Simulation summary

YAP (yttrium orthoaluminate), (001) slab, terminated by 2 O over O, from the bulk band edges by HSE → ionization potential 7.52 eV
orthorhombic scandium molybdate(010) surface, terminated by 4 O over Mo and 2 Mo, from the bulk band edges by HSE → ionization potential 10.65 eV